According to r²SCAN, Mg at the Σ5 (310)[001] symmetric tilt grain boundary in bcc Mo (one solute atom per 0.78 nm²) (remark: only its sign was checked against measurements) has a solute-induced change in the work of separation per solute atom in the Rice-Wang model, lowest-energy site on either fracture surface (negative = embrittling) of -1.91 eV and a Δ(2γ_int), solute at its most stable site on either fracture surface of -0.39 J m⁻².
At the GGA-PBEsol level, Te at the fcc Cu Σ5 (210)[001] symmetric tilt GB (one impurity atom per 0.86 nm²) (remark: only its sign in r2SCAN was checked against measurements) shows a solute-induced change in the work of separation per solute atom in the Rice-Wang model, lowest-energy site on either fracture surface (negative = embrittling) of -2.13 eV.